| Compound | Symmetry | System | Theory | Remark | Result |
|---|---|---|---|---|---|
| copper | Fm-3m, cubic | Ti–Ti solute pair (both atoms on Cu lattice sites), separated by 4.40 Å, their lattice sites by 4.37 Å, 2 host atoms adjacent to both, 108-site supercell | PBEsol on rescaled r2SCAN geometries | the same calculation in r2SCAN missed its lab check on indium's pairs in Cu and Ag; the interaction reaches far, so further shells and periodic images may matter | E_bind (> 0 attractive, < 0 repulsive) 0.103 eV |
| gas-phase dissociative ionization e⁻ + SiH3(CH2tBu) → SiH3 + CH2tBu⁺ (rearranged) + 2 e⁻ | - | - | r2SCAN-D4//ωB97X-D3(BJ) | not checked against measurements | minimum energy thermochemically required for the reaction at 0 K 9.75 eV |
| gas-phase electron-impact dissociative ionization e + SeS2 → SeS⁺ + S + 2e | - | - | PBE0-D3(BJ)//ωB97X-D3(BJ) | not checked against measurements | minimum energy thermochemically required for the reaction at 0 K 11.66 eV |
| a 6-atom Pt cluster on Ru(0001) | - | unreacted with the surface | RPBE | the same calculation in r2SCAN+rVV10 missed its lab check; a larger cell may hold a lower, longer shape | energy of the heaped or upright form less the flat-lying form 1.32 eV |
| a Ge dangling bond (backed by three O) near the interface of nitrided GeO2 on Ge(001) | - | 5.1 Å into the amorphous GeO2 from interface 1 | HSE | one site in one model; the defect moves or rebonds away from this site; this method missed its lab check; includes rebonding | mass-weighted displacement ΔQ between charge states +1 and 0 20.4 amu^½ Å |
| La on Hf's site in a stack of amorphous HfO2 and amorphous SiO2 between TiN(001) electrodes with 1.7 more O per nm² | - | 2.9 Å from the electrode's outermost atomic layer at interface 1 with the amorphous HfO2, bonded to 1 N plus 6 O, 8.6×10¹³ cm⁻² | LAK | one site in one model; includes a wider rearrangement of the stack; not checked against measurements | formation energy at the electrode Fermi level, referenced to dhcp La and hcp Hf 0.99 eV |
| gas-phase dissociative ionization e⁻ + Si(tBu)F2 → Si(tBu)F + F⁺ + 2 e⁻ | - | - | r2SCAN-D4//ωB97X-D3(BJ) | not checked against measurements | minimum energy thermochemically required for the reaction at 0 K 23.04 eV |
| F2 adsorbed on Ir(111)-(2×2)-O with 0.25 ML O in fcc hollows | - | coverage 0.98 per nm², reacted: split into 2 × F (on Ir), 1 F-F bond opened | vdW-DF2 | not checked against measurements | ΔE_ads, reactive, from the gas phase (exothermic < 0) -5.15 eV |